First-principles data

When CoAg2 (space group P-3m1) (on the lattice of CoCu2) is calculated with DFT-PBEsol, the density of states N(E) averaged over approximately EF ± 0.2 eV is 0.782 states/eV per atom, the mean magnitude of the group velocity on the Fermi surface is 3.880 10⁵ m/s, the spin polarization P close to the Fermi level is -57.16 % and the largest local spin magnetic moment μ_spin is 1.220 μ_B.